First-principles data

With rSCAN, we obtain for Li4Hf2MoWO12 in C2 (remark: doubtful: it includes the strain energy of another functional's geometry) an E_mix (ref. Li2HfMoO6 and Li2HfWO6, both C2) of -0.026 meV per atom.